{"formula": "amorphous InGaZnO4 quenched at 270 K/ps", "case": "O atom (bonded to 3 In and 1 Ga at 1.87 to 2.38 Å), no defects, quench #7", "xc": "LAK on r2SCAN geometries", "remark": "such values missed their lab check; a learned potential made the glass", "¹⁷O quadrupole coupling constant (C_Q) [MHz]": 2.73}